Computed values

SrBeSbH in P3m1 by perturbation theory for phonon-assisted absorption (PBEsol, moved to HSE06's band edges) → absorption coefficient for phonon-assisted transitions just above the energy gap 288.7 per cm, indirect (phonon-assisted) absorption coefficient 0.2 eV above the bandgap at 10 K 148.2 per cm
SrHgTi2O6 in P42/nmc, #137, gap: HSE06, wavelength: 589, thickness: 500 by r2SCAN with spin-orbit coupling, by independent particles and with the shift to HSE06's gap → variation of the optical absorption onset with polarisation (SOC included) 0.44 eV, linear absorption coefficient at a wavelength of 589 nm including spin-orbit effects 0.00 per μm, upper limit of solar power conversion efficiency (PCE) for a 500 nm film with SOC included 3.2 %, ε_∞ (IPA+SOC) 5.87, V_d (with SOC) 13.2
BaLa2ZnO5 in I4/mcm by r²SCAN → net spin moment 0.00 μB/atom
Sc2Rh4PbBi in P4/mmm, #123 by PBEsol → ω_log 12.4 meV, λ⟨ω²⟩ 69 meV²